Computed values

compound & symmetry & system & functional & remark & formation energy [eV] \\
\hline
tetragonal In$_4$PAs$_2$Sb & P-42m & neutral Sb-on-As antisite (SbAs), 32-atom supercell, elemental reference states & HSE06 & doubtful: it includes the strain energy of another functional's geometry & 0.35 \\